Computed values

crystal & symmetry & system & method & remark & result \\
\hline
Au₄MgSr₂Ge₃ & P4̄m2, no. 115 & neutral antisite magnesium on the gold sublattice (MgAu) (site 3 of 3), 30-atom supercell, referenced to the pure elements & N12 & doubtful: it includes the strain energy of another functional's geometry & E_f 1.1 eV \\
AlGa₅P₅As & P3m1, no. 156 & neutral vacancy on the gallium sublattice (VGa) (site 1 of 5), simulation box of 48 atoms & DFT (PBEsol) & doubtful: the moment doesn't fit the electron count, so bands are partly filled on this k-mesh & total spin magnetic moment of the cell 0.556 Bohr magnetons; maximum local spin moment 0.144 Bohr magnetons \\
Ga₃Se₄ & P4̄3m, no. 215 & neutral carbon interstitial defect (Cᵢ), Se-rich environment, 28 atoms per supercell & DFT (PBEsol) & - & E_f 2.5 eV \\
CoMnGe & P31m, no. 157 & neutral vacancy on the germanium sublattice (VGe) (next to 3 Co and 6 Mn), simulation box of 27 atoms & rev-vdW-DF2 & - & density of states within about 0.4 eV of the Fermi energy 0.727 states/eV per atom; spin polarisation in the vicinity of the Fermi level -25.10 %; total spin magnetic moment of the cell 35.58 Bohr magnetons; maximum local spin moment 3.197 Bohr magnetons \\
InFe₇N₂ & Fm3̄m, no. 225 & substitutional carbon on the nitrogen site (CN), substitution level 1/8 & PBEsol+DMFT & - & largest paramagnetic-state d-shell local moment at long times 2.811 Bohr magnetons; maximum equal-time d-shell moment 2.949 Bohr magnetons \\
Sn₆MgBa₂ & P3̄m1, no. 164 & (101̄0) face, 6.0-Å-thick slab & DFT (PBEsol) & - & work function φ 3.3 eV \\
IrW & - & (110) slab, approx. thickness: 8 Å, orientation: {100} (parent cubic basis) & HSE12 & - & calculated VBM–CBM gap 0.0 eV \\
monoclinic lanthanum orthoniobate & - & (110) face, 14.6-Å-thick slab & DFT (r2SCAN) & - & E_vac − E_CBM 1.0 eV \\
InNaK₂P₂ & C2/c, no. 15 & neutral phosphorus self-interstitial (Pᵢ), 24-atom supercell, referenced to the pure elements & MACE-MPA-0 (machine-learned potential) & - & E_f 0.6 eV \\
tantalum disulphide (TaS₂) & R3̄m, no. 166 & - & r2SCAN+rVV10 & - & density of states within about 0.4 eV of the Fermi energy 0.436 states/eV per atom \\
InSb3STe5 & Cm & sheet, 2 layers & PET-OMAD-S+D3(BJ) (machine-learned potential) & - & cleavage energy E_cl 0.7 J/m² \\
cadmium gallium oxide (CdGa₂O₄) & Ama2, no. 40 & substitutional nitrogen on the oxygen site (NO) (site 1 of 3), substitution level 1/24 & SevenNet-l3i5 (machine-learned potential) & - & substitution energy 4.2 eV \\